Calculated properties

compound  space group  case  functional  remark  result
6R-tantalum diselenide  R3m  P(Se) (site 4 of 4), doped with 25% phosphorus  rVV10  -  DOS within ~0.4 eV of EF 0.441 states/eV per atom
Au5Ba4Ge3  Cm  neutral V(Ge) (next to 3 Au), supercell of 36 atoms  DFT (r2SCAN)  -  DOS within ~0.4 eV of EF 0.386 states/eV per atom
CrCoPt2  I4/mmm  -  optPBE-vdW  not the ground state  formation energy from the elements -0.1 eV per atom
MgNiSi  I4/mmm  neutral V(Si), supercell of 30 atoms  BEEF-vdW  -  DOS within ~0.4 eV of EF 0.494 states/eV per atom
CuAu-I-type MnPt  -  vanadium substitutional on Pt, substituted fraction x = 1/16  HSEsol  -  DOS within ~0.4 eV of EF 0.297 states/eV per atom; spin polarisation in the vicinity of the Fermi level 5.07 %; cell spin magnetic moment 3.211 μ_B; largest local magnetic moment (spin contribution) 4.235 μ_B
NbRh  P2_1/m  (010) surface plane, 11.4 Å thick  hybrid DFT (HSE06)  -  DOS within ~0.2 eV of EF 0.740 states/eV per atom
ordered Mg0.5Cd0.5Te  P4/mmm  -  HISS  -  calculated band-gap energy 0.0 eV
LiNbO3-type zinc metatitanate  -  Ir(Ti), substituted fraction x = 1/8  hybrid DFT (HSE06)  doubtful: differences from other cells or methods may come from unequal k-meshes, smearings or other settings  largest local magnetic moment (spin contribution) 0.591 μ_B